Within transition-state theory on r²SCAN+rVV10 (no better than guessing on published processes), the initial uptake of tricarbonyl(trimethylenemethane)ruthenium after the inhibitor (dimethylamino)trimethylsilane (100 Pa; a full layer wherever it stays) on pristine Pt(111) compared to a-SiO2 with a surface OH density of 4.1 per nm² (at 10 Pa precursor) (remark: this method missed its lab check on sticking probabilities; first steps on ideal surfaces, not a film's selectivity; one patch of a glass that a learned potential made; the limits are for a further step that takes 1 s or no time; the reference surface relaxed to a lower form; the slab has a lower form; this approach missed its lab check on selectivity; uptake on Pt(111) is rough; uptake on SiO2 is rough) is found to have a lower bound on log10(r_uptake on Pt(111) / r_uptake on SiO2) at 150 °C of 23.4, a lower bound on log10(r_uptake on Pt(111) / r_uptake on SiO2) at 250 °C of 18.9, an upper bound on log10 of the uptake-rate ratio, Pt(111) to SiO2, at 150 °C of 27.0 and an upper bound on log10 of the uptake-rate ratio, Pt(111) to SiO2, at 250 °C of 23.8.